TmBi2O4Br (space group P4/mmm) (biaxially strained by +1.5% in the (001) plane) was studied in v2-sregTM, where its net magnetic moment μ equals 0.25 μB/atom.

Within r2SCAN, Mg3Er (space group Fm-3m) is found to have a net magnetic moment μ of 0.69 μB/atom.